| crystal | symmetry | method | net magnetization [μB per atom] |
|---|---|---|---|
| LiBaTeF | P4/nmm, tetragonal | r²SCAN | 0.00 |
| Zr₆RuTe₂ | P-62m, hexagonal | r²SCAN | 0.00 |
| LaRh₄H₆ | P-6m2, hexagonal | r²SCAN | 0.00 |
| LiCuZnSi | F-43m, cubic | PBE | 0.00 |
| CsNa₂PS₄ | I-42m, tetragonal | r2SCAN+rVV10 | 0.00 |
| In₂W₂O₇ | P-1, triclinic | r²SCAN | 0.00 |
| Ra₃Mg₂Hg | P4/mmm, tetragonal | PBEsol | 0.00 |
| perovskite potassium trifluoromagnesate | - | r²SCAN | 0.00 |